DFT results

Task: estimate the PBEsol result for BiNbLi2O6 in #146.
Answer: atomic volume 11.8 Å³ per atom